Within r2SCAN, ZrTiMoPd in F-43m is found to have a wavelength of the dip in reflectivity of 530 nm and a R at the reflectance dip of 52 %. Within r2SCAN, IrNaF6 in R-3, no. 148 is found to have an electron DOS mass mde of 26 mₑ, an effective conduction band density of states (300 K) of 3.4e+21 cm⁻³, an energy separation to the next conduction band of the same spin of 0.00 eV, a hole density-of-states effective mass of 31 mₑ, a valence-band effective DOS at 300 K of 4.3e+21 cm⁻³ and a separation of the two highest valence bands in the VBM spin channel of 0.48 eV. Within r2SCAN, Ga2IrRh in Fm-3m, no. 225 is found to have a bulk modulus B of 228 GPa. Within r2SCAN, AlRh4Mg2Si in P4/mmm, no. 123 is found to have a modulus of rigidity of 103 GPa, a Young's modulus (Y) of 260 GPa, a Poisson's ratio of 0.27, a crystal density of 7.96 g/cm³, an inverse volume compressibility of 187 GPa and a universal anisotropy factor AU of 0.03.